HSE predicts that substitutional N neighboring an O interstitial defect (N_Ge–O_i) in Ge (germanium) (at the measured lattice, charge 0, spin 1/2, about C1 symmetry, nucleus: Ge with 3 Ge at 2.45 Å, with the most spin) (remark: the isotropic part lacks core polarization) has a principal ⁷³Ge hyperfine value (smallest in size) of -166 MHz, a principal ⁷³Ge hyperfine value (middle in size) of -166 MHz and a principal ⁷³Ge hyperfine value (largest in size) of -234 MHz.
HSE gives a N-on-O substitution neighboring a Si-on-Ge substitution (N_O–Si_Ge) in argutite (germanium dioxide) (charge 0, spin 1/2, about C2v symmetry, nucleus: Ge with 6 O at 1.88 to 1.93 Å, 4.41 Å from the atom with the most spin) (remark: the isotropic part lacks core polarization) a principal ⁷³Ge hyperfine value (smallest in size) of 1.12 MHz, a principal ⁷³Ge hyperfine value (middle in size) of 1.13 MHz and a principal ⁷³Ge hyperfine value (largest in size) of 1.22 MHz.
HSE gives a Ga-on-Zr substitution neighboring a Ge-on-Zr substitution (Ga_Zr–Ge_Zr) in monoclinic zirconia (P21/c) (charge 0, spin 1/2, about C1 symmetry, nucleus: Ge with 6 O at 1.87 to 2.00 Å, part of the defect, 1.88 Å from the atom with the most spin) (remark: a lower, rearranged state exists; the isotropic part lacks core polarization) a principal ⁷³Ge hyperfine value (smallest in size) of 10.9 MHz, a principal ⁷³Ge hyperfine value (middle in size) of 11.0 MHz and a principal ⁷³Ge hyperfine value (largest in size) of 11.7 MHz.
HSE predicts that Ca on Al's site next to Ge on Al's site in wurtzite AlN (P63mc) (charge +1, spin 1/2, about C1 symmetry, nucleus: Ge with 4 N at 1.81 to 1.88 Å, part of the defect, 5.25 Å from the atom with the most spin) (remark: the isotropic part lacks core polarization) has a principal ⁷³Ge hyperfine value (smallest in size) of -0.25 MHz, a principal ⁷³Ge hyperfine value (middle in size) of -0.26 MHz and a principal ⁷³Ge hyperfine value (largest in size) of -0.38 MHz.